Simulation summary

crystal & space group & system & functional & remark & result \\
\hline
Co3PtN & Pm-3m & -1% biaxial strain in the (001) plane & r²SCAN+rVV10 & - & D(E) averaged from about 0.2 eV below to about 0.2 eV above E$_{F}$ 0.781 states/eV per atom; degree of spin polarisation around E$_{F}$ -80.51 %; largest on-site spin moment 1.791 Bohr magnetons \\
RhSn$_{2}$ & I4/mcm, no. 140 & +2% biaxial strain in the (001) plane & DFT-PBEsol & - & D(E) averaged from about 0.2 eV below to about 0.2 eV above E$_{F}$ 0.393 states/eV per atom; ⟨σ$_{∥}$⟩ (tension positive) 4.636 GPa \\
Ti2GaN & R3m & - & optB88-vdW & - & D(E) averaged from about 0.2 eV below to about 0.2 eV above E$_{F}$ 0.488 states/eV per atom; average v$_{F}$ 3.130 10⁵ m/s \\
RuCuAl & Cmcm & - & DFT-PBEsol & - & D(E) averaged from about 0.2 eV below to about 0.2 eV above E$_{F}$ 0.782 states/eV per atom \\
NbMoPd & P4/nmm, no. 129 & +2% biaxial strain in the (001) plane & DFT-HSE06 & - & D(E) averaged from about 0.2 eV below to about 0.2 eV above E$_{F}$ 0.520 states/eV per atom; energy relative to the unstrained structure 14.18 meV/atom; ⟨σ$_{∥}$⟩ (tension positive) 7.236 GPa \\
SrAgSi$_{3}$ & I4mm, no. 107 & - & PBEsol+D3(BJ) & - & D(E) averaged from about 0.2 eV below to about 0.2 eV above E$_{F}$ 0.231 states/eV per atom \\
ZrTi$_{3}$N$_{4}$ & I4/mmm, no. 139 & - & DFT (LDA) & - & D(E) averaged from about 0.2 eV below to about 0.2 eV above E$_{F}$ 0.422 states/eV per atom \\
Mg$_{2}$RuSn & P6$_{3}$/mmc, no. 194 & - & DFT-HSE06 & - & D(E) averaged from about 0.2 eV below to about 0.2 eV above E$_{F}$ 0.477 states/eV per atom \\
Ba$_{2}$BiSb$_{2}$ & Immm, no. 71 & - & AM05+U & - & D(E) averaged from about 0.2 eV below to about 0.2 eV above E$_{F}$ 0.437 states/eV per atom \\
CuGaSi$_{2}$O$_{6}$ & R32, no. 155 & - & DFT-PBEsol & - & D(E) averaged from about 0.2 eV below to about 0.2 eV above E$_{F}$ 0.252 states/eV per atom \\
WP & P$\bar{6}$m2, no. 187 & - & rSCAN & - & D(E) averaged from about 0.2 eV below to about 0.2 eV above E$_{F}$ 0.371 states/eV per atom; average v$_{F}$ 6.946 10⁵ m/s \\
BaTiAs$_{2}$ & P6$_{3}$/mmc, no. 194 & +3.6% biaxial strain in the (0001) plane, other dimensions held & LDA (VWN) & - & D(E) averaged from about 0.2 eV below to about 0.2 eV above E$_{F}$ 0.362 states/eV per atom \\
ZrTa$_{2}$C & Cmmm, no. 65 & -1% biaxial strain in the (001) plane & vdW-DF-cx & - & D(E) averaged from about 0.2 eV below to about 0.2 eV above E$_{F}$ 0.481 states/eV per atom; average v$_{F}$ 3.909 10⁵ m/s; energy relative to the unstrained structure 4.684 meV/atom; ⟨σ$_{∥}$⟩ (tension positive) -4.701 GPa \\
LiRh$_{2}$Ga & Fm$\bar{3}$m, no. 225 & - & DFT-HSE06 & - & D(E) averaged from about 0.2 eV below to about 0.2 eV above E$_{F}$ 0.376 states/eV per atom; average v$_{F}$ 9.138 10⁵ m/s \\
BaLaTe$_{2}$ & R$\bar{3}$m, no. 166 & +1% biaxial strain in the (0001) plane & SOGGA & - & D(E) averaged from about 0.2 eV below to about 0.2 eV above E$_{F}$ 0.479 states/eV per atom; average v$_{F}$ 5.543 10⁵ m/s; energy relative to the unstrained structure 1.165 meV/atom; ⟨σ$_{∥}$⟩ (tension positive) 0.514 GPa \\
ZrPtSe2Te2 & P3m1 & - & DFT (LDA) & - & D(E) averaged from about 0.2 eV below to about 0.2 eV above E$_{F}$ 0.251 states/eV per atom \\
Y2In & P63/mmc & - & DFT-HSE06 & - & D(E) averaged from about 0.2 eV below to about 0.2 eV above E$_{F}$ 1.058 states/eV per atom \\
Ti$_{5}$Ge & Cmmm, no. 65 & - & DFT-r2SCAN & - & D(E) averaged from about 0.2 eV below to about 0.2 eV above E$_{F}$ 0.955 states/eV per atom; intraband plasma frequency ω$_{p}$ (isotropic average) 2.498 eV; ρ$_{0λ}$ averaged over transport directions 20.48 10⁻¹⁶ Ω m² \\
TiMoRu$_{3}$Co$_{3}$ & P$\bar{4}$m2, no. 115 & - & BLYP & - & D(E) averaged from about 0.2 eV below to about 0.2 eV above E$_{F}$ 1.180 states/eV per atom \\
YRhC$_{2}$ & Amm2, no. 38 & - & DFT (LDA) & - & D(E) averaged from about 0.2 eV below to about 0.2 eV above E$_{F}$ 0.196 states/eV per atom \\
AgPt$_{2}$Zn & I$\bar{4}$m2, no. 119 & - & HSE03 & - & D(E) averaged from about 0.2 eV below to about 0.2 eV above E$_{F}$ 0.384 states/eV per atom; average v$_{F}$ 6.726 10⁵ m/s \\
AgPtSb & F$\bar{4}$3m, no. 216 & on the lattice of CuPtSb & mBEEF & - & D(E) averaged from about 0.2 eV below to about 0.2 eV above E$_{F}$ 0.392 states/eV per atom; average v$_{F}$ 10.31 10⁵ m/s \\
Nb$_{7}$Mo & I4/mmm, no. 139 & - & DFT-HSE06 & - & D(E) averaged from about 0.2 eV below to about 0.2 eV above E$_{F}$ 1.021 states/eV per atom \\
Ti2Rh & I4/mmm & - & HISS & doubtful: the average over energy may be far from the value at the Fermi level itself, and can even change the other way & D(E) averaged from about 0.2 eV below to about 0.2 eV above E$_{F}$ 0.320 states/eV per atom \\